DFT results

Compound  Space group  Theory  Remark  Result
MnCo4Al3  Im-3m  r2SCAN  -  bulk modulus B 185 GPa
Si₂CO₂  P2₁, No. 4  r2SCAN+rVV10  -  formation energy from the elements -1.89 eV/atom
NbNa₂Se₃  P3̄1m, No. 162  r2SCAN  -  largest hopping integral in the frontier d bands 0.213 eV; energy spread of the frontier d-orbital levels 0.04 eV; frontier d-band width W 1.30 eV; dimensionality of the strong-hopping network 2
Pt₃Sc₂Si₂  Pbam, No. 55  the RPA on formation and cohesion (on r2SCAN's orbitals)  -  RPA-calculated E_form -1.20 eV/atom; cohesive energy E_coh from ACFDT-RPA 5.99 eV/atom
TaTi₄  P1̄, No. 2  r2SCAN  -  mean atomic volume 17.7 Å³/atom
Cd4AlPTe4  P-421m  r2SCAN+rVV10  -  theoretical density 5.35 g cm⁻³; decomposition energy (negative if stable) 50 meV per atom; cohesive energy Ec 2.77 eV/atom
Sn₃Mg₁₀B₇  P3̄, No. 147  r2SCAN  -  mean atomic volume 18.3 Å³/atom
CoBe3O  P-4m2  PBEsol  -  magnetic moment per atom 0.00 Bohr magnetons per atom
MnNdGe  P4/nmm, No. 129  r2SCAN  -  bulk modulus B 76 GPa
TiPt₃K₂Cl₁₂  P1̄, No. 2  HSE06  -  calculated direct band gap 2.77 eV; calculated electronic band gap Eg with SOC included 2.59 eV
SnZr₂O₆  P321, No. 150  r2SCAN+rVV10  -  magnetic moment per atom 0.00 Bohr magnetons per atom
Sn₂Pb₂CaBa  R3̄m, No. 166  r2SCAN  -  magnetic moment per atom 0.00 Bohr magnetons per atom
(001) Mn₂LaSi₂ surface  I4/mmm, No. 139  r2SCAN  -  work function Φ 2.23 eV
RuFeY₂O₇  Imma, No. 74  r2SCAN+U  -  formation energy from the elements -2.62 eV/atom
Y2MgCo5Ni4  R3m  r2SCAN  the magnetic order is undecided  magnetic moment per atom 0.72 Bohr magnetons per atom
ZrGe2  Fddd  r2SCAN  -  bulk modulus B 119 GPa